DFT results

Formula & Space group & Case & Functional & rms displacement u$_{rms}$ of atoms from their lattice sites [Å] & Maximum principal strain across cells, referenced to the volume-matched perfect crystal, with an uncertainty of up to 2 percentage points [%] \\
\hline
nickel monoaluminide & Pm$\bar{3}$m, #221 & randomly distributed substitutional Ta on Al sites, 2.8 per 100 lattice sites, or 6% of the Al sites, begun with parallel moments & PBEsol & 0.03 & 0.4 \\